Simulation summary

Crystal, Space group, System, Method, Remark, Result
HfSiO4, I41/amd, "B on Si's site next to Ti on Hf's site, charge -1, C2v symmetry", HSE06 at r2SCAN's lattice, -, ⟨d(B–O)⟩ over 4 O neighbors of the defect B 1.498 angstrom
H-phase MoTe2 monolayer supported on a polar CuGaP2Se6 monolayer, -, "√3×√3 on 1×1 cells, rotated by 30°, the polar layer strained to fit, the polar layer's dipole towards H-MoTe2, which lies on its side with the Cu", optB86b-vdW, "not checked against measurements; the polarity is only the starting one, as the polar layer doesn't keep both; sensitive to the choice of valence shells", energy per unit area required to separate the layers 24.54 meV/Å^2; vertical separation between the closest atomic planes of neighboring layers 3.330 angstrom